Computed values

| formula | symmetry | theory | remark | formation energy [eV per atom] |
|---|---|---|---|---|
| Zr2V2CN | P2/m | SevenNet-0 (machine-learned potential) | - | -0.76 |
| Au2In2S3Se | C2 | rev-vdW-DF2 | doubtful: it includes the strain energy of another functional's geometry | -0.33 |